Calculated properties

| formula | space group | method | remark | result |
|---|---|---|---|---|
| LiCdP | P63mc | PBEsol | without LO-TO splitting | top zone-centre optical mode 326 cm-1 |
| Ga5PAs4 | I-4 | LDA | - | lowest optical-branch frequency at the BZ center (negative for an imaginary mode) 93.66 cm-1 |
| D022 Pd3In | - | r2SCAN | - | resistivity ρ at 300 K 4.4 μΩ-cm |
| CsAlTe2 | C2/c | LC-ωPBE | - | computed band-gap energy 7.31 eV |